Calculated properties

DFT-r2SCAN predicts that PtSi (space group Pm-3m, #221) has a mean density of states in a window of roughly ±0.2 eV centred on E_F of 0.302 states/eV per atom and a mean magnitude of the group velocity on the Fermi surface of 10.50 10⁵ m/s.
DFT-PBEsol gives Ce2SbO2 (space group I4/mmm) (on the lattice of Ce2BiO2) (remark: doubtful) a mean density of states in a window of roughly ±0.2 eV centred on E_F of 1.944 states/eV per atom.